DFT results

We ran rev-vdW-DF2 on CH3CH2OH(ads) on Cl-precovered Ru(0001) with an Cl areal density of 5.9 × 10^14 cm⁻² (supercell area of 1.02 nm²) and found that its smallest bond length between O of the adsorbate and Ru of the surface is 2.19 Å, its adsorbate C–H bond length is 1.10 Å, its intra-adsorbate C–C bond length is 1.51 Å, its adsorbate C–O bond length is 1.46 Å and its adsorbate O–H bond length is 0.98 Å.